First-principles data

Na6OS5 [#157] / RPBE / electron effective mass m*: 0.37 m_e
Mo2STe7W2 [#6] / LDA (remark: doubtful) / electron effective mass m*: 0.58 m_e
AlCs2F6Na [#225], lattice parameters set to Cs2NaFeF6 values / AM05 / electron effective mass m*: 0.45 m_e
AlGa2InP4 [#6], ε_[001] = +2%, uniaxial / LDA / electron effective mass m*: 0.18 m_e